Calculated properties

BeZnSi<sub>2</sub>P<sub>4</sub> [I-42m, no. 121] by hybrid DFT (HSE06) -> calculated energy gap 1.55 eV
Mg8V5O16 [C2/m] by DFT (r2SCAN) -> shear modulus 102 GPa, modulus of elasticity in tension 251 GPa
Ti<sub>5</sub>Sn<sub>2</sub> (31-1) surface [C2/m, no. 12] by DFT (PBEsol) -> workfunction 4.30 eV
KAuSn (010) surface [Pnma, no. 62] by DFT (r2SCAN) -> γ<sub>surf</sub> 0.34 J/m2
Y<sub>4</sub>CuTe<sub>3</sub> [Cmmm, no. 65] by hybrid DFT (HSE06) -> Λ<sub>50</sub> at 300 K (phonon BTE, HSE06) 18.0 nm, Γ<sub>4ph</sub>/Γ<sub>total</sub> of heat-carrying modes (300 K, BTE, HSE06) 13.4 %
CaTm<sub>2</sub>O<sub>4</sub> [Fd-3m, no. 227], temperature: 600, mass of: Tm, mass: 45.0 by Boltzmann equation in r2SCAN, with Tm's mass set to 45 -> directionally averaged κ<sub>L</sub> at 600 K from the r2SCAN phonon BTE with one element's mass altered 9.11 W/(m K), r2SCAN Boltzmann-transport lattice thermal conductivity κ<sub>l</sub> along the best-conducting direction at 600 K after mass substitution on one element 9.11 W/(m K), minimum over directions of the lattice thermal conductivity κ<sub>l</sub> at 600 K from r2SCAN Boltzmann transport with mass substitution on one element 9.11 W/(m K), ratio of maximum to minimum directional lattice thermal conductivity at 600 K from the Boltzmann transport equation with r2SCAN and an altered atomic mass for one element 1.00, orientationally averaged lattice thermal conductivity κ<sub>l</sub> at 600 K with monoisotopic elements and mass substitution on one species (Peierls–Boltzmann equation, r2SCAN) 9.15 W/(m K), mean relative phonon linewidth at 600 K (BTE, r2SCAN, one element's mass changed) 2.11 %
Y<sub>3</sub>SiTe<sub>2</sub> [Immm, no. 71] by r2SCAN+rVV10 -> density ρ 5.47 g/cm^3, formation energy ΔE<sub>cp</sub> relative to the most competing phases 20 meV/atom, cohesive energy per atom 5.24 eV per atom, total density of states (TDOS) at E<sub>F</sub> 0.33 per eV per atom
MgGeP<sub>2</sub> [I-42d, no. 122] by AMSET without the carriers' screening of phonons (r2SCAN's bands fitted to HSE06's, with spin-orbit coupling) -> polar optical phonon (POP) fraction of intrinsic electron scattering at 900 K 93 %, ratio of the maximum n-type power factor along the best axis to the worst-axis power factor at the same carrier concentration (AMSET, 900 K) 1.2, AMSET-calculated best-axis power factor (PF) at 900 K, maximized over electron concentration 40.7 μW/(cm K²), σ (AMSET, n<sub>e</sub> = 10¹⁹ cm⁻³, T = 900 K) 56 S/cm, electron mobility at n = 10¹⁹ cm⁻³ and 900 K (AMSET) 35 cm2/V·s
Ba3O2 [I41md], (310) surface by r2SCAN+rVV10 (remark: perhaps lowered by a distortion) -> γ<sub>surf</sub> 0.34 J/m2
Mn<sub>2</sub>FeGa<sub>3</sub> (110) surface [Cmce, no. 64] by DFT (r2SCAN) -> γ<sub>surf</sub> 1.43 J/m2
ZrNi<sub>3</sub>Ga<sub>2</sub> (0001) surface [P6<sub>3</sub>/mmc, no. 194] by DFT (r2SCAN) -> γ<sub>surf</sub> 1.73 J/m2
Sc<sub>4</sub>ZnS<sub>2</sub> [Cmcm, no. 63] by r2SCAN, with independent particles -> optical constant k of the film at 193 nm 1.54, index of refraction of the film at 193 nm 1.59, thickness needed to block 193 nm light to OD 3 70 nm